Calculated properties

Within the study of doping limits (r²SCAN+rVV10, against HSE06's band edges), STeW (Pnnm, no. 58) is found to have a p-type doping limit relative to the valence band maximum of -1.16 eV and an n-type doping limit below the conduction band minimum of -1.02 eV.
6H-SiC (P63mc) was studied in the study of doping limits (r²SCAN, against HSE06's band edges), where its p-type doping limit relative to the valence band maximum equals -0.69 eV and its n-type doping limit below the conduction band minimum equals -1.63 eV.
Within the study of doping limits (r²SCAN, against HSE06's band edges), C3La2N6 (C2/m, no. 12) is found to have a p-type doping limit relative to the valence band maximum of 1.72 eV and an n-type doping limit below the conduction band minimum of -0.14 eV.
ordered Cd0.25Zn0.75S (I-42m, no. 121) was studied in the study of doping limits (r²SCAN+rVV10, against HSE06's band edges), where its p-type doping limit relative to the valence band maximum equals -0.25 eV and its n-type doping limit below the conduction band minimum equals 0.00 eV.